Crystal  Symmetry  Theory  D(EF) [per eV per atom]
Y6Bi2SbSe3  C2/m  r2SCAN+rVV10  0.40
Pd15Sn4Bi  P4/mmm  r2SCAN  0.18